First-principles data

- TaN (P-6m2), WC-type structure, in shear on (0001) along [2-1-10], other stresses relaxed: DFT (r2SCAN) (remark: past the first instability in r2SCAN) min. phonon freq. (17.5% shear strain, small-supercell q-points, excl. Γ acoustic modes, imaginary if < 0) 2.05 THz, min. phonon freq. (21% shear strain, small-supercell q-points, excl. Γ acoustic modes, imaginary if < 0) -3.75 THz, min. phonon freq. (24.5% shear strain, small-supercell q-points, excl. Γ acoustic modes, imaginary if < 0) -6.02 THz
- Mo (Im-3m), in shear on (112) along [11-1], other stresses relaxed: DFT (r2SCAN) (remark: past the first instability in r2SCAN) min. phonon freq. (28% shear strain, small-supercell q-points, excl. Γ acoustic modes, imaginary if < 0) -0.75 THz, min. phonon freq. (31.5% shear strain, small-supercell q-points, excl. Γ acoustic modes, imaginary if < 0) -1.67 THz
- SiC (P63mc), 4H polytype, in shear on (10-10) along [-12-10], other stresses relaxed: DFT (r2SCAN) min. phonon freq. (24.5% shear strain, small-supercell q-points, excl. Γ acoustic modes, imaginary if < 0) 5.48 THz
- WSi2 (I4/mmm, #139), C11b-type structure, uniaxially strained normal to (001), without Poisson contraction: DFT (r2SCAN) lowest vibrational frequency of a small supercell strained 6% in tension (rigid translations removed, imaginary shown as negative) 3.07 THz, lowest vibrational frequency of a small supercell strained 9% in tension (rigid translations removed, imaginary shown as negative) 1.61 THz
- Al (Fm-3m, #225), (001)[100] shear loading, all other σij = 0: DFT (r2SCAN) (remark: past the first instability in r2SCAN) min. phonon freq. (17.5% shear strain, small-supercell q-points, excl. Γ acoustic modes, imaginary if < 0) 0.34 THz
- CoSi2 (Fm-3m, #225), fluorite-type structure, in uniaxial strain normal to (100), lateral lattice held: DFT (r2SCAN) (remark: run without spin, though a magnetic state lies lower at the highest stress; past the first instability in r2SCAN) lowest vibrational frequency of a small supercell strained 27% in tension (rigid translations removed, imaginary shown as negative) -2.12 THz, lowest vibrational frequency of a small supercell strained 30% in tension (rigid translations removed, imaginary shown as negative) -3.36 THz, lowest vibrational frequency of a small supercell strained 33% in tension (rigid translations removed, imaginary shown as negative) -4.13 THz, lowest vibrational frequency of a small supercell strained 39% in tension (rigid translations removed, imaginary shown as negative) -5.09 THz
- TiN (Fm-3m), under a constant hydrostatic tension of 2 GPa, in tension along [100], other stresses relaxed, stress and strain counted from the hydrostatic state: DFT (r2SCAN) lowest vibrational frequency of a small supercell strained 7.5% in tension (rigid translations removed, imaginary shown as negative) -0.62 THz
- Ta (Im-3m, #229), uniaxial tension along [100] superimposed on a constant hydrostatic tensile stress of 2 GPa, other stress components relaxed, stress and strain relative to the hydrostatic state: DFT (r2SCAN) lowest vibrational frequency of a small supercell strained 15% in tension (rigid translations removed, imaginary shown as negative) 1.32 THz
- Si (Fd-3m), under a constant hydrostatic pressure of 8 GPa, in tension along [100], other stresses relaxed, stress and strain counted from the hydrostatic state: DFT (r2SCAN) lowest vibrational frequency of a small supercell strained 15% in tension (rigid translations removed, imaginary shown as negative) 3.72 THz, lowest vibrational frequency of a small supercell strained 20% in tension (rigid translations removed, imaginary shown as negative) 3.39 THz
- TiSi2 (Fddd, #70), C54, b < a < c, uniaxial strain ⊥ (001), transverse lattice vectors fixed: DFT (r2SCAN) (remark: past the first instability in r2SCAN) lowest vibrational frequency of a small supercell strained 12% in tension (rigid translations removed, imaginary shown as negative) -1.36 THz, lowest vibrational frequency of a small supercell strained 18% in tension (rigid translations removed, imaginary shown as negative) -4.50 THz
- HfO2 (P21/c, #14), baddeleyite phase, a < b < c, β = 100°, equibiaxial tensile strain in the (001) plane, relaxed along the plane normal: DFT (r2SCAN) frequency of the softest non-translational phonon mode in a small supercell under 5.5% biaxial strain (negative values denote imaginary modes) 2.45 THz
- MoSi2 (I4/mmm), C11b structure, in shear on (011) along [100], other stresses relaxed: DFT (r2SCAN) min. phonon freq. (10.5% shear strain, small-supercell q-points, excl. Γ acoustic modes, imaginary if < 0) 4.63 THz, min. phonon freq. (14% shear strain, small-supercell q-points, excl. Γ acoustic modes, imaginary if < 0) 3.38 THz